DFT results

DFT-r2SCAN gives Rh6InAl4Sn in Amm2 an average volume per atom of 14.7 Å3/atom.